First-principles data

Formula & Symmetry & System & Method & Result \\
\hline
ZrPb3 & Pm-3m & no spin & r2SCAN & density 10.97 g/cm³; states at Fermi level 0.918 per eV per atom \\
CaCuAlN$_{2}$ & P2/m & - & r²SCANh & computed least direct gap 1.83 eV; density 4.52 g/cm³; energy above competing phases 242 meV/atom \\
Li$_{2}$ZnO$_{2}$ & Fdd2 & - & HSE06 & computed least direct gap 4.23 eV; density 3.77 g/cm³; energy above competing phases 42 meV/atom \\
Li$_{4}$ReO$_{5}$ & I4/m & - & r2SCAN & volume 8.6 Å³/atom \\
Na4(O2)(OH)2 & Cmce & - & r²SCAN+rVV10 & net magnetic moment 0.00 μB/atom \\
MnV$_{2}$O$_{6}$ (manganese(II) metavanadate) & C2/m & - & PBE & density 3.42 g/cm³; energy above competing phases 19 meV/atom; cohesive energy 5.90 eV/atom \\
Ra$_{3}$Bi$_{2}$O$_{6}$ & Cmcm & - & r2SCAN & net magnetic moment 0.00 μB/atom \\
Sr$_{4}$MnTe$_{5}$ & R$\bar{3}$m & - & r2SCAN & largest atomic moment 4.25 μB; magnetisation 0.00 T; lead of parallel spins over the best other order -60 meV per magnetic atom \\